Computed values

MnTaS4 (space group P2/m); hybrid DFT (HSE06); theoretical bandgap energy: 0.0 eV
Ta8Al (space group I4/mmm); MS0; V/N: 17 Å^3/atom
D022 Ni3V (space group I4/mmm), +1.5% biaxial strain parallel to (001), zero out-of-plane strain; DFT (r2SCAN) (remark: without LO-TO splitting); highest-frequency Γ mode without LO–TO splitting: 259 cm⁻¹
VTi3C2P2 (space group P3m1); DFT (PBEsol); electronic density of states near the Fermi level (within about 0.2 eV): 0.512 states/eV per atom; modulus of rigidity (Hill average): 121.3 GPa; VRH-averaged elastic modulus E: 305.3 GPa; C11: 304.3 GPa; C12: 148.3 GPa; C13: 154.0 GPa